## baddeleyite-type HfO2, pair made of an interstitial N atom and a Ti atom occupying a Hf lattice site, net magnetization 0 μB (q = +1), 1 μB (q = 0), metastable geometry for q = 0
DD-r²SCAN results
remark: one charge is never the lowest (negative U); the host also self-traps holes; such barriers missed their lab check, and real ones can be far lower
classical capture barrier from the configuration-coordinate curves (hole capture at charge 0): 2.41 eV
Marcus capture barrier (hole capture at charge 0): 2.12 eV

## GaN, pair made of a N vacancy defect and an O atom occupying a N lattice site, spin magnetic moments of 1 and 0 μB in charge states +1 and 0, respectively
r2SCAN results
remark: such barriers missed their lab check, and real ones can be far lower
classical capture barrier from the configuration-coordinate curves (electron capture at charge +1): 0.03 eV
Marcus capture barrier (electron capture at charge +1): 0.03 eV
classical capture barrier from the configuration-coordinate curves (hole capture at charge 0): 0.64 eV
Marcus capture barrier (hole capture at charge 0): 0.59 eV

## monoclinic Ga2O3, vanadium atom occupying a Ga lattice site, gallium site having 6 oxygen neighbours, mean distance 2.00 Å, excess of spin-up over spin-down worth 1 μB at charge +1 and 2 μB at charge 0
HISS results
remark: the host also self-traps holes; such barriers missed their lab check, and real ones can be far lower
classical capture barrier from the configuration-coordinate curves (hole capture at charge 0): 0.51 eV
Marcus capture barrier (hole capture at charge 0): 0.46 eV

## Si, interstitial Si, spin magnetic moments of 0 and 1 μB in charge states +2 and +1, respectively
HISS results
remark: one charge is never the lowest (negative U); from an extrapolated curve; such barriers missed their lab check, and real ones can be far lower
classical capture barrier from the configuration-coordinate curves (electron capture at charge +2): 0.15 eV
Marcus capture barrier (electron capture at charge +2): 0.03 eV
Marcus capture barrier (hole capture at charge +1): 0.16 eV

## α-Al2O3, Pt atom occupying an Al lattice site, spin magnetic moments of 2 and 1 μB in charge states -1 and -2, respectively
r2SCAN results
remark: one charge is never the lowest (negative U); such barriers missed their lab check, and real ones can be far lower
classical capture barrier from the configuration-coordinate curves (electron capture at charge -1): 0.00 eV
Marcus capture barrier (electron capture at charge -1): 0.01 eV
Marcus capture barrier (hole capture at charge -2): 1.27 eV

## AlN, pair made of an interstitial H atom and an O atom occupying a N lattice site, spin magnetic moments of 1 and 0 μB in charge states +1 and 0, respectively
DD-r²SCAN results
remark: one charge is never the lowest (negative U); such barriers missed their lab check, and real ones can be far lower
classical capture barrier from the configuration-coordinate curves (electron capture at charge +1): 1.35 eV
Marcus capture barrier (electron capture at charge +1): 1.70 eV
classical capture barrier from the configuration-coordinate curves (hole capture at charge 0): 0.13 eV
Marcus capture barrier (hole capture at charge 0): 0.03 eV

## 4H-SiC (space group P63mc), S on C's site next to a vacancy of C, on the hexagonal site of C and the quasi-cubic site of C, net spin 0 μB at charge +2 and 1 μB at charge +1
HSE06 results
remark: from an extrapolated curve; such barriers missed their lab check, and real ones can be far lower
classical capture barrier from the configuration-coordinate curves (electron capture at charge +2): 0.36 eV

## β-Si3N4 (space group P6_3/m), pair made of an O atom occupying a N lattice site and a B atom occupying a Si lattice site, N site with 3 Si ligands, mean bond length 1.74 Å, net spin moment 1 μB when the charge is -1 and 0 μB when it is -2, metastable geometry at charge -2
HSE06 results
remark: one charge is never the lowest (negative U); the pair isn't bound at some charges; such barriers missed their lab check, and real ones can be far lower
classical capture barrier from the configuration-coordinate curves (electron capture at charge -1): 0.17 eV
Marcus capture barrier (electron capture at charge -1): 0.17 eV
Marcus capture barrier (hole capture at charge -2): 2.13 eV

## ordered Hf0.5Zr0.5O2 (space group Pc), S atom occupying an O lattice site, O site, 2 Hf + 1 Zr neighbours at a mean 2.11 Å, net moment 0 μB at charge +4 and 1 μB at charge +3, metastable form at charge +4
HSE06 results
remark: it has rearranged away from the named sites; one charge is never the lowest (negative U); such barriers missed their lab check, and real ones can be far lower
classical capture barrier from the configuration-coordinate curves (electron capture at charge +4): 1.41 eV
Marcus capture barrier (electron capture at charge +4): 0.37 eV

## alpha-quartz SiO2, pair made of a Si vacancy defect and a P atom occupying a Si lattice site, net magnetization 1 μB (q = -2), 0 μB (q = -3), metastable geometry for q = -2
r2SCAN results
remark: one charge is never the lowest (negative U); an unsure charge correction; less sure for a partly filled level; such barriers missed their lab check, and real ones can be far lower
classical capture barrier from the configuration-coordinate curves (electron capture at charge -2): 0.70 eV
Marcus capture barrier (electron capture at charge -2): 1.00 eV

## monoclinic ZrO2 (space group P21/c), Ag on Zr's site, net spin 1 μB at charge +2 and 0 μB at charge +1, in a metastable form at charge +1
HSE06 results
remark: the same atoms are lower as another defect; the host also self-traps holes; such barriers missed their lab check, and real ones can be far lower
classical capture barrier from the configuration-coordinate curves (hole capture at charge +1): 0.12 eV

## MgO (space group Fm-3m), Pt on Mg's site, net spin 1 μB at charge +1 and 2 μB at charge 0
HSE06 results
remark: a lower electronic state was found; the carrier changes its orbital on the way; from an extrapolated curve; such barriers missed their lab check, and real ones can be far lower
classical capture barrier from the configuration-coordinate curves (hole capture at charge 0): 0.44 eV